DFT results

At the r²SCAN level, La2Pt4ZnAg3 (C222) (+2% biaxial strain in the (100) plane, other dimensions held) shows a DOS near EF (about ±0.2 eV) of 0.330 states/eV per atom, an E(ε) − E(0) of 12.48 meV per atom and a mean in-plane stress σ∥ (positive = tensile) of 4.599 GPa.